First-principles data

formula & space group & case & theory & remark & result \\
\hline
gaseous CFClBr2⁺ & - & doublet, rearranged, cation of: dibromochlorofluoromethane & ωB97X-D3(BJ) & - & net Hirshfeld charge on the C atom 0.12 e; net Hirshfeld charge on the F atom 0.01 e; net Hirshfeld charge on the Cl atom 0.15 e; Hirshfeld partial charge on each bromine atom 0.36 e; spin population (Hirshfeld) of the carbon atom 0.02; spin population (Hirshfeld) of the fluorine atom 0.00 \\
indium gallium zinc oxide (InGaZnO$_4$) & P2/m & Zn-N pair (Zn$_{\mathrm{Ga}}$–N$_{\mathrm{O}}$), Ga and Zn ordered in rows, charge +3, spin 1/2, on the O site with 1 Ga and 3 In at a mean 2.15 Å, about C1 symmetry, nucleus: Ga with 5 O at 1.85 to 2.23 Å, 3.52 Å from the atom with the most spin & r2SCAN on HSE06 geometries & - & e²qQ/h for ⁶⁹Ga 19.6 MHz; net spin within the atom's Voronoi cell 0.000 electrons \\
cyclo[CH2CH2CH2CHCHCH] adsorbed on N/Ti-terminated TiN(100) & - & - & rev-vdW-DF2 & - & q$_{Bader}$(ads) -0.57 e; work function shift on adsorption at 1 adsorbate per 1.07 nm² 0.10 eV; highest harmonic wavenumber of the adsorbate 3052 cm^-1 \\
gaseous VBr & - & name: vanadium monobromide & binary-encounter-Bethe (BEB) theory on Hartree-Fock orbitals with an ωB97M-V threshold & not checked against measurements; its ionization threshold is unsure; Hartree-Fock's electronic state may differ from DFT's & k$_{iz}$ (Maxwellian, T$_e$ = 2 eV) 7.9e-16 m³/s; k$_{iz}$ (Maxwellian, T$_e$ = 3 eV) 4.5e-15 m³/s; k$_{iz}$ (Maxwellian, T$_e$ = 5 eV) 2.1e-14 m³/s; k$_{iz}$ (Maxwellian, T$_e$ = 10 eV) 8.2e-14 m³/s \\
an extra Zn atom in porous organosilicate glass (SiCOH) with two methyl groups to three Si & - & charge 0, mean over cells' lowest sites & r2SCAN & this method missed its lab check; the glass is a bond-switching model & NN distance around Zn 3.29 Å \\
gaseous BBr2(SH) & - & name: dibromo(sulfanyl)borane & CCSD(T)//ωB97X-D3(BJ) & not checked against measurements & vertical ionisation energy (VIE) 10.44 eV; AIE 10.13 eV; electron affinity (adiabatic) 0.53 eV; negative-ion vertical detachment energy 1.84 eV \\
loss of one H atom from adsorbed SiH$_3$ to the Ni/Si-terminated NiSi(111) surface, leaving SiH$_2$* and H* & - & - & rev-vdW-DF2 & this method missed its lab check & transition-state energy relative to the adsorbed reactant 0.41 eV \\
one Hf atom on free-standing pristine monolayer 1H-MoSe2 & - & - & RPBE on r2SCAN+rVV10 geometries & not checked against measurements; the top is a crossing of two electronic states; a lower path may be missing; the highest hop lies on one face, not in the crossing; assumes that the spin changes freely; a lower state that displaces an atom of the sheet isn't counted & through-plane migration barrier across the sheet from the deepest site 1.17 eV \\
NH_ads + O_ads -> OH_ads + N_ads on IrAl(110) (mixed Al/Ir-terminated) & - & - & rev-vdW-DF2 & not checked against measurements & ΔE$_r$ (each adsorbed species calculated separately) 0.81 eV \\
H + Mn system (two neutral atoms in free space) & - & most stable electronic state found within the spin-unrestricted approach & scalar-relativistic r2SCAN & - & N↑ − N↓ at 0.6 Å separation 4; N↑ − N↓ at 0.7 Å separation 4; N↑ − N↓ at 0.8 Å separation 4; N↑ − N↓ at 0.9 Å separation 4; N↑ − N↓ at 1 Å separation 4; N↑ − N↓ at 1.1 Å separation 4 \\
amorphous oxide with a metal composition of In:Ga:Zn = 4:2:3 & - & In atom (neighbours O at 2.04, 2.04, 2.06 and 2.07 Å; nearest metal Ga at 3.26 Å; 4.85 Å from the defect) at an O vacancy (charge +1; the missing O was bonded to 1 In, 1 Ga and 1 Zn; nearest metals Ga at 1.9 Å, Zn at 2.4 Å, In at 2.5 Å, Zn at 2.9 Å and In at 3.5 Å) & r2SCAN & not checked against measurements; a learned potential made the glass; it may ionize in a larger cell; this method's Ga and In couplings were 30 to 70% too small in two measured radicals; the isotropic part lacks core polarization; this form is never the stable one in HSE06 & A$_{iso}$(¹¹⁵In) 187 MHz; ¹¹⁵In hyperfine coupling tensor principal component (smallest in magnitude) 185 MHz; principal ¹¹⁵In hyperfine coupling constant of intermediate magnitude 185 MHz; principal hyperfine parameter A$_{ii}$ of ¹¹⁵In (largest in magnitude) 192 MHz \\
solution equilibrium C$_3$H$_4$N$_2$ ⇄ C$_3$H$_3$N$_2$⁻ + H⁺ (solvent: water) & - & ligand, in any protonation state: pyrazole & ωB97M-V/SMD//B3LYP-D4 with 12 explicit outer waters & the method's mean absolute error on like measurements is 1.1 log units & pKa (25 °C) 13.7; standard reaction free energy ΔG° at 25 °C 78.0 kJ/mol \\
amorphous Ta2O5 with 4.7 OH per nm² & - & bis(ethylcyclopentadienyl)ruthenium adsorbed on a full inhibitor layer of trimethoxy(propyl)silane (bound by Si(nPr)(OMe)3 + H* → SiC5H13O2* + CH4O; 1.6 per nm²), 1.27 nm² cell & optB88-vdW//r2SCAN+rVV10 & not checked against measurements; one patch of a glass that a learned potential made; the slab has a lower form & molecular E$_{ads}$, negative for exothermic adsorption -1.22 eV \\
reaction Ru(EtCp)2* → Ru(cyclo[C(CH2CH3)CCHCHCH])(EtCp)* + H* on Ru(10-15) & - & - & harmonic transition-state theory on rev-vdW-DF2 & this method missed its lab check on barriers; the barrier may be too low, as DFT didn't follow the whole path & log10 k$_{fwd}$ (s⁻¹) at 200 °C 6.9; log10 k$_{fwd}$ (s⁻¹) at 300 °C 7.9; log10 k$_{fwd}$ (s⁻¹) at 400 °C 8.6; log10 of the reverse rate constant in s⁻¹ at 300 °C, per site at unit coverages -12.4; log10 of the reactive uptake coefficient per gas-surface collision at T = 300 °C 0.0 \\
amorphous In-Zn-O with In:Zn = 1:1 & - & In atom (bonded to 6 O; 2.69 Å from the defect) at interstitial H (charge -1; as H on metal; nearest metals In at 1.7 Å, In at 1.9 Å, In at 2.7 Å, In at 2.8 Å and In at 3.4 Å) & LAK on r2SCAN geometries & such values missed their lab check, which had only other elements; a learned potential made the glass; usually not the lowest form at this charge & ¹¹⁵In NMR quadrupolar coupling parameter C_Q -148 MHz \\
magnesium metal (Mg) & I4/mmm & - & TASK & not checked against measurements; the lattice has imaginary phonons at 295 K in one or more functionals & Sharvin conductance per unit area through the (001) plane 0.786 ×10¹⁵ S/m²; Sharvin conductance per unit area through the (100) plane 0.782 ×10¹⁵ S/m²; Sharvin conductance per unit area through the (110) plane 0.787 ×10¹⁵ S/m²; Sharvin conductance per unit area through the (101) plane 0.783 ×10¹⁵ S/m²; Sharvin conductance per unit area through the (111) plane 0.784 ×10¹⁵ S/m²; orientation-averaged ballistic conductance per unit area 0.782 ×10¹⁵ S/m² \\
P21/c monoclinic phase of Hf$_{0.5}$Zr$_{0.5}$O$_2$ with La dopants on 12.5% of cation sites and Nb co-dopants on 12.5% & - & cell and ions relaxed to zero stress, single Hf$_{12}$Zr$_{12}$La$_4$Nb$_4$O$_{64}$ SQS cell & r2SCAN+rVV10 & the monoclinic phase is strongly distorted & mean static relative permittivity at constant strain 23.4; lowest eigenvalue of the clamped static dielectric tensor 18.0; intermediate principal value of the clamped static dielectric tensor 23.2; highest principal static relative permittivity at constant strain 29.0 \\
acetic acid adsorbed on Si(111), with one H on each top Si atom & - & non-dissociative adsorption, θ = 0.87 nm⁻² & r2SCAN+rVV10 & not checked against measurements; at best metastable, as a reacted form is lower in r2SCAN+rVV10 & adsorption energy E$_{ads}$ (negative = exothermic) -0.23 eV \\
Rh(CH$_3$)(CO)$_2$(a) → Rh(CO)$_2$(a) + CH$_3$(a) on the rhodium (211) surface & - & - & harmonic transition-state theory on optB88-vdW//rev-vdW-DF2 & the same calculation in rev-vdW-DF2 missed its lab check on barriers & log10 k$_{fwd}$ (s⁻¹) at 200 °C 12.7; log10 k$_{fwd}$ (s⁻¹) at 300 °C 12.8; log10 k$_{fwd}$ (s⁻¹) at 400 °C 12.8; log10 of the reverse rate constant in s⁻¹ at 300 °C, per site at unit coverages 10.4 \\
As dangling bond (backed by two Ga and one As) near the interface of Al2O3 on As-terminated GaAs(001) & - & 1.6 Å into the GaAs from interface 2, the lower As-terminated (001) face of GaAs against Al2O3, total charge 0, reaction: As• + H2 → As-H + H & HSE06 + transition-state theory with a kT/h prefactor & one path at one site in one model; the bonds that change differ from those named; the released atom ends up bonded, not free; not checked against measurements & log10 k_−1 (k_−1 in s⁻¹, reverse step, ZPE-corrected) at 125 °C 10.5; log10 k_−1 (k_−1 in s⁻¹, reverse step, ZPE-corrected) at 400 °C 11.7 \\
tetragonal (P42/nmc) phase of Hf$_{0.5}$Zr$_{0.5}$O$_2$ doped with Ca on 3.12% of cation sites, with 1.56% of the O sites vacant for charge compensation & - & in-plane cell vectors of the polar phase's (001) plane scaled by -2% biaxial strain, own orientation of lowest energy, one special quasi-random Zr$_{16}$Hf$_{15}$CaO$_{63}$ cell & PBEsol & not checked against measurements & pseudocubic short-axis length 4.938 Å; middle pseudocubic lattice parameter 5.140 Å; length of the longest pseudocubic cell edge 5.186 Å \\
bare monoclinic ZrO2(-111) & - & Cl atom (in Cl2Hf; bonded to Hf, and to Zr of the surface) of the adsorbed product of the step HfCl3* → HfCl2* + Cl* (earlier: HfCl4 dissociates at its bond to Cl), coverage 0.75 per nm² & HSE06 ΔSCF on r2SCAN+rVV10 geometries & not checked against measurements; the product may have lower forms & E$_B$(Cl 2p3/2) − E$_B$(Cl 2p3/2, Cl bonded to Hf in HfCl$_4$ gas) -2.11 eV \\
reaction Ge(SiH$_3$)(OH)$_2$-H + F⁻ (Ge-H cleavage, aqueous, SiGe cluster model) & - & associative attack at 1 molar etchant, with 3 more water molecules included explicitly & PBE0-D3(BJ)/SMD//B3LYP-D4 & this method missed its lab check & Gibbs free energy of the reactant complex relative to the separated reactants at 25 °C 21.5 kJ/mol; Gibbs free energy change at 25 °C from the separated reactants to transition state 1 (Ge-F bond-forming step) 45.8 kJ/mol; G$_{rel}$ of the 1st intermediate (adduct, T = 25 °C, referenced to separated reactants) 40.7 kJ/mol; Gibbs free energy of the second intermediate (bond cleaved, new group on the central atom) relative to the separated reactants at 25 °C 125.1 kJ/mol; Gibbs energy ΔG of the post-reactive complex relative to the reactants at infinite separation (25 °C) 16.6 kJ/mol \\
gas-phase dissociative electron attachment e⁻ + GaMe(nPr) → GaMe + nPr⁻ & - & - & CCSD(T)//ωB97X-D3(BJ) & not checked against measurements & 0 K thermochemical limit for the reaction 1.24 eV \\